tetragonal thallium indium ditelluride, free holes
functional: r2SCAN with spin–orbit coupling
remark: The undoped crystal's own electrons and holes change the coefficient by 10 μV/K or more up to 10¹⁸ per cm³ at 600 K and up to 10¹⁹ at 900 K, and the second set's often at heavier doping and lower temperature too. Those values hang on the gap, and on giving electrons and holes the same relaxation time. r2SCAN usually makes a gap too narrow. HSE06 gives these bands a gap of 0.84 eV
Seebeck coefficient at 300 K and a carrier concentration of 1e+18 cm⁻³: 408 μV/K
Seebeck coefficient at 300 K and a carrier concentration of 1e+19 cm⁻³: 216 μV/K
Seebeck coefficient at 300 K and a carrier concentration of 1e+20 cm⁻³: 69 μV/K
Seebeck coefficient at 300 K and a carrier concentration of 1e+21 cm⁻³: 36 μV/K

Ni2In-type calcium hydride (P63/mmc), free holes
functional: r2SCAN with spin–orbit coupling
maximum PF/τ at 300 K: 4.5 ×10¹⁰ W/(m K² s)
maximum PF/τ at 600 K: 11 ×10¹⁰ W/(m K² s)
maximum PF/τ at 900 K: 19 ×10¹⁰ W/(m K² s)

SrCaZnBi2 (Cmc21), free holes
functional: HSE06 with spin–orbit coupling
maximum PF/τ at 300 K: 1.7 ×10¹⁰ W/(m K² s)
maximum PF/τ at 600 K: 5.8 ×10¹⁰ W/(m K² s)
maximum PF/τ at 900 K: 11 ×10¹⁰ W/(m K² s)

La327 (La3Ni2O7) (Cmcm), temperature: 300 K
functional: r2SCAN+U
median mean free path Λ of thermal energy carriers: 2.0 nm
median group velocity v_g of the heat carriers: 2.7 km/s
κ-weighted median phonon relaxation time: 1.0 ps